[r2SCAN ΔSCF] low-density amorphous InGaZnO4 (4.75 g/cm³), O atom (of a hydroxyl; neighbours Ga at 1.85 Å (which has 4 O), In at 2.40 Å (5 O), In at 2.46 Å (5 O); H at 1.009 Å; 1.01 Å from the defect) at interstitial H (charge -1; as a hydroxyl; nearest metals Ga at 2.4 Å, Zn at 2.5 Å, In at 2.5 Å, Zn at 3.0 Å and In at 3.0 Å) (remark: a learned potential made the glass; it may ionize in a larger cell; metals trap two of the electrons, and in HSE06 such forms are almost never as stable as charge +1; without the cell's charged background, about 0.2 eV higher per unit of positive charge): core-level O 1s binding-energy shift (relative to its element's mean in the defect-free film) = 1.16 eV
[PBEsol ΔSCF on r2SCAN+rVV10 geometries] hydroxylated monoclinic HfO2(-111), with 2.3 terminal OH and 2.3 bridging OH per nm², O atom (in Cl2HHfO; bonded to H and Hf, and to Hf of the surface) of the adsorbed product of the step O-HfCl3* + H2O → O-HfCl2(OH)* + HCl (earlier: HfCl4 binds at O-H and loses Cl as HCl), coverage 0.76 per nm² (remark: not checked against measurements; the product may have lower forms): core-level O 1s binding-energy shift (relative to O bonded to 2 H in gaseous H2O) = -3.00 eV
[PBEsol ΔSCF on r2SCAN geometries] c-indium oxide, zirconium incorporated on the indium sublattice (Zr_In), charge +1, on the In site with 6 O at 2.13 to 2.23 Å, atom: O with 1 Zr at 2.10 Å and 3 In at 2.19 to 2.30 Å, 2.1 Å from the defect (remark: such values missed their lab check): core-level O 1s binding-energy shift (relative to the perfect crystal) = 0.55 eV
[r2SCAN ΔSCF] amorphous mixed oxide of indium, gallium and zinc in the atomic proportions 1:3:2, O atom (neighbours Ga at 1.79 Å (which has 4 O), Zn at 1.87 Å (5 O), In at 2.12 Å (4 O); 3.97 Å from the defect) at an O vacancy holding one H (charge -1; as H on metal; the missing O was bonded to 1 In and 3 Ga; nearest metals Ga at 1.8 Å, Ga at 2.2 Å, In at 2.2 Å, Ga at 2.4 Å and Ga at 3.0 Å) (remark: not checked against measurements; a learned potential made the glass; metals trap two of the electrons, and in HSE06 such forms are almost never as stable as charge +1; includes a lasting rearrangement of the glass; without the cell's charged background, about 0.2 eV higher per unit of positive charge): core-level O 1s binding-energy shift (relative to its element's mean in the defect-free film) = -0.72 eV
[PBEsol ΔSCF on r2SCAN+rVV10 geometries] silanol-terminated SiO2 (α-cristobalite, (101) face) with 4.9 single ≡Si–OH sites per nm², O atom (in Cl2HMoO2; bonded to H and Mo; donating an H bond to O) of the adsorbed product of the step O-MoOCl3* + H2O → O-MoOCl2(OH)* + HCl (earlier: MoOCl4 binds at O-H and loses Cl as HCl), coverage 0.61 per nm² (remark: not checked against measurements; the product may have lower forms): core-level O 1s binding-energy shift (relative to O bonded to Mo in gaseous MoOCl4) = -1.64 eV
[r2SCAN ΔSCF on HSE06 geometries] monoclinic HfO2(001) on amorphous SiO2, O atom (bonded to 1 Si at 1.59 Å and 1 Hf at 2.01 Å with an angle of 142°; 1.3 Å from the defect's centre; 0.4 Å into the amorphous SiO2 from the interface) at an O vacancy (charge +2; 0.2 Å into the monoclinic HfO2 from the interface) in a stack (remark: atoms' shifts narrowly missed their lab check; one small model of the interface; includes a wider rearrangement of the stack; atoms move off their sites; the defect has rebonded away from its first site; not converged with the cell's size): core-level O 1s binding-energy shift (relative to the same atom without the defect) = 0.28 eV
[r2SCAN ΔSCF on r2SCAN+rVV10 geometries] Ru(0001) with a quarter monolayer of atomic oxygen adsorbed at hcp hollows in a (2×2) arrangement, O atom (in O2; bonded to O, and to Ru of the surface) of reacted O3 (split into O (on Ru) and O2 (on Ru)), coverage 0.99 per nm² (remark: not checked against measurements; other products may be lower): core-level O 1s binding-energy shift (relative to O bonded to O in gaseous O3, after adding the adsorbate-free surface's work function) = -6.16 eV, initial-state part of the O 1s shift (relative to O bonded to O in gaseous O3, after adding the adsorbate-free surface's work function) = -1.19 eV, final-state (screening) part of the O 1s shift (relative to O bonded to O in gaseous O3, after adding the adsorbate-free surface's work function) = -4.97 eV
[PBEsol ΔSCF on r2SCAN+rVV10 geometries] Si0.5Ge0.5(100)-p(2×2) (clean, asymmetric-dimer model), O atom (bonded to C, and to Si of the surface) of intact adsorbed acetic acid, coverage 0.82 per nm² (remark: not checked against measurements; one random arrangement of the alloy; less sure, as electrons probably drifted into a level that the hole pulls down): core-level O 1s binding-energy shift (relative to O bonded to C in gaseous AcOH) = 0.37 eV
[HSE06 ΔSCF on r2SCAN geometries] amorphous mixed oxide of indium, gallium and zinc in the atomic proportions 2:2:1, O atom (neighbours In at 2.07 Å (which has 5 O), In at 2.09 Å (6 O), In at 2.12 Å (6 O)), defect-free, quenched sample 2 (remark: not checked against measurements; a learned potential made the glass): core-level O 1s binding-energy shift (relative to its element's mean in the defect-free film) = -0.81 eV
[PBEsol ΔSCF on r2SCAN geometries] W(001)/Hf0.5Zr0.5O2 (orthorhombic)/W(001) + 6.0 O/nm², O atom (bonded to 1 Hf at 2.09 Å and 2 W at 2.09 to 2.14 Å; 1.4 Å outside the electrode's outer plane that the polarization points away from) in a stack (remark: atoms' shifts narrowly missed their lab check; one small model of the interface; the stack has a lower, rebuilt form; the shift's zero is unsure by a few tenths of an eV): core-level O 1s binding-energy shift (relative to the mean line 3 to 5.5 Å from the metal in the orthorhombic Hf0.5Zr0.5O2) = -0.32 eV, initial-state part of the O 1s shift (relative to the mean line 3 to 5.5 Å from the metal in the orthorhombic Hf0.5Zr0.5O2) = 0.35 eV, final-state (screening) part of the O 1s shift (relative to the mean line 3 to 5.5 Å from the metal in the orthorhombic Hf0.5Zr0.5O2) = -0.67 eV
[HSE06 ΔSCF] film of Hf0.5Zr0.5O2 on SiO2-covered Si(001), O atom (bonded to 1 Si at 1.62 Å and 2 Hf at 2.08 to 2.28 Å; 0.5 Å into the amorphous SiO2 from the SiO2/Hf0.5Zr0.5O2 interface nearest the channel's lower face) in a stack (remark: atoms' shifts narrowly missed their lab check; one small model of the interface): core-level O 1s binding-energy shift (relative to the mean line inside the amorphous SiO2 on the channel's upper face) = -0.15 eV
[PBEsol ΔSCF on r2SCAN geometries] α-alumina (R-3c, #167), interstitial nitrogen (N_i), charge -1, atom: O with 1 N at 1.50 Å and 2 Al at 1.81 to 1.88 Å, 1.5 Å from the defect (remark: such values missed their lab check): core-level O 1s binding-energy shift (relative to the perfect crystal) = -0.67 eV